Calculated properties

At the PBEsol level, PbTi2SiO8 (P3m1) (at 4 GPa) shows a relative volume change of -3.896 %.
According to PBE, Ba2OTe (P3m1) (at 4.5 GPa) has a relative volume change of -13.88 %.
At the PBEsol level, Ru2CoPdSi8 (R3m) (at 9 GPa) shows a relative volume change of -4.615 %.
According to r2SCAN, ordered Hf0.2Zr0.8O2 (R-3m) (at 5 GPa) has a relative volume change of -1.834 %.
According to LDA, Nb2VN3 (P-6m2) (at 8 GPa) has a relative volume change of -2.145 %.
According to r2SCAN+rVV10, ZnSn3O4 (P4mm) (at 1.5 GPa) has a relative volume change of -4.779 %.
According to PBE, CoCuAl2 (P4/mmm) (at 5 GPa) has a relative volume change of -3.264 %.
According to PBEsol, hcp Sc (P63/mmc) (at 3 GPa) has a relative volume change of -4.719 %.
At the r2SCAN level, dipalladium silicide (Pd2Si) (P63/mmc) (at 1.5 GPa) shows a relative volume change of -0.833 %.
At the PBE level, KTi2TaO6 (P4mm) (at 15 GPa) (remark: not the ground state) shows a relative volume change of -18.75 %.
At the PBE level, Ag2I3 (R-3c) (at 8 GPa) shows a relative volume change of -17.72 %.
At the PBEsol level, InAl5N6 (P3m1) (at 15 GPa) shows a relative volume change of -6.749 %.
At the PBEsol level, CrMoCN (P-6m2) (at 2 GPa) shows a relative volume change of -0.534 %.
At the PBE level, Ba2MgB6O12 (R-3) (at 1.5 GPa) shows a relative volume change of -2.566 %.
According to PBEsol, Pr2MgSnO6 (P4/mmm) (at 2.5 GPa) has a relative volume change of -1.444 %.
According to PBE, Te2MoO9 (P4/mmm) (at 5 GPa) has a relative volume change of -2.803 %.